Crystal; Space group; Functional; Speed of sound (longitudinal, polycrystalline) [km/s]; vt (polycrystal) [km/s]; Debye temperature ΘD from the average sound velocity [K]; expt.
zinc-blende AlAs; F-43m, cubic; PET-OMAD-S (machine-learned potential); 5.605; 3.140; 366.4; longitudinal speed of sound = 5.7 km/s (approximate, derived from GaAs/AlAs superlattice line frequencies with elastic model, along growth axis, Raman folded acoustic phonons), Debye temperature = 417 K (cubic, 300 K)